We ran PET-MAD-S 1.6 (machine-learned potential) on the point defect Pb_In (10-fold site) in In₅Ni [I4/mcm] (1 in every 20 substituted) and found that its substitution energy is 0.62 eV.

When the point defect Pt_Y⁰ in AgPt₃Y₂Ge₄ [P4̄m2] (simulation box of 30 atoms) is calculated with r2SCAN, the density of states within about 0.4 eV of the Fermi level is 0.392 states/eV per atom.

When Fe substituting for V in V3Te [Pm-3n] (1 in 24) is calculated with r2SCAN, the lattice constant a is 4.882 Å, the mean distance from the doped site to its 14 nearest neighbours is 2.843 Å and the change in volume per atom is -0.056 %.

We ran PBEsol on the (010) surface of Sc3AsTe3 [P21/m] (7.9 Å film) and found that its electron affinity is 4.48 eV.

We ran PBEsol on the point defect Cd_Ga (2-fold site) in Ga₅Co [I4/mcm] (1 in every 20 substituted) and found that its substitution energy is 0.89 eV.

We ran vdW-DF-C09 on BiNiO₄ [I4₁md] and found that its density of states within about 0.4 eV of the Fermi level is 0.438 states/eV per atom, its spin polarisation near the Fermi level is -36.29 % and its largest spin moment on one atom is 0.647 μB.

When SnSi₃C [Cm] is calculated with r2SCAN-L, the density of states within about 0.4 eV of the Fermi level is 0.260 states/eV per atom.

When the point defect V_Mn⁰ in MnCu₂SiS₄ [I4̄2m] (simulation box of 32 atoms) is calculated with r2SCAN, the net spin moment of the cell is 13 μB and the largest spin moment on one atom is 4.330 μB.

As measured, InAgTe2 (I-42d) has a formation enthalpy of -123 kJ/mol. We ran PET-MAD-S 1.6+D3(BJ) (machine-learned potential) on chalcopyrite InAgTe₂ and found that its formation energy is -0.34 eV/atom.

We ran r2SCAN on Al₂CuCo₂IrMn₂ [P4̄m2] and found that its density of states within about 0.4 eV of the Fermi level is 0.330 states/eV per atom, its spin polarisation near the Fermi level is 30.30 % and its largest spin moment on one atom is 3.545 μB.

When LiSbS2 [R-3] is calculated with HISS, the calculated widest gap near the Fermi level is 2.198 eV and the calculated gap between filled and empty levels is 2.198 eV.

When a (110) film of LaPtAs (about 7 Å thick (on the ordered crystal's own axes)) is calculated with PBEsol, the work function is 3.61 eV.

When Cu₅ZrHf₂ [I4/mmm] is calculated with BLYP (remark: doubtful: it includes the strain energy of another functional's geometry), the energy of mixing from Zr3Cu5 and Hf3Cu5 in the P4/mmm structure is -1.310 meV/atom.

When the point defect Zn_Cu in Cu₂BaO₂ [I4₁/amd] (1 in every 12 substituted) is calculated with HSE06 (remark: doubtful: the moment doesn't fit the electron count, so bands are partly filled on this k-mesh), the calculated widest gap near the Fermi level is 2.249 eV, the calculated gap between filled and empty levels is 0.000 eV, the net spin moment of the cell is 0.737 μB and the largest spin moment on one atom is 0.118 μB.

We ran r2SCAN on Cu substituting for Zn in TiZnIn2 [P4/mmm] (1 in 8) and found that its lattice constant a is 4.239 Å, its lattice constant c is 4.106 Å, its mean distance from the doped site to its 12 nearest neighbours is 2.946 Å and its change in volume per atom is -0.542 %.

We ran HSE06+D3(BJ) on the point defect Mg_Ti in 1T-TiSe₂ [P3̄m1] (1 in every 9 substituted) and found that its density of states within about 0.4 eV of the Fermi level is 0.194 states/eV per atom.

We ran r2SCAN on the point defect V_Se⁰ (next to 3 Cu and 1 Si) in Cu₂SiSe₃ [Imm2] (simulation box of 30 atoms) and found that its density of states within about 0.4 eV of the Fermi level is 0.113 states/eV per atom.

When a (110) film of Mn4FePtNi4 (about 9 Å thick (on the ordered crystal's own axes)) is calculated with PBEsol, the work function is 4.04 eV.

We ran PET-OMat-S (machine-learned potential) on the point defect As_Al⁰ (next to 1 As and 3 P) in Al₆GaP₄As₃ [Imm2] (supercell size: 28 atoms, reference: pure elements) and found that its formation energy is 2.39 eV.

We ran PET-MAD-S 1.6 (machine-learned potential) on the (110) surface of Ca2AuBi [Fm-3m] (10.6 Å film) and found that its surface energy is 0.58 J/m2.

We ran PBEsol on the point defect V_Ir⁰ (11-fold site) in Ir₆ScSi₄ [P6̄m2] (simulation box of 33 atoms) and found that its density of states within about 0.4 eV of the Fermi level is 0.347 states/eV per atom.

When the point defect Pd_Pt⁰ in CuPdPtFe [I4̄m2] (supercell size: 32 atoms, reference: pure elements) is calculated with PBEsol, the formation energy is 0.25 eV.

We ran PBEsol on Cs3RbPd2Se4 [Cm] and found that its volume is 30.6 Å³/atom.

When the (001) surface of Cu₂V₃ [I4/mmm] (20.6 Å thick film) is calculated with GAM, the calculated band gap is 0.00 eV.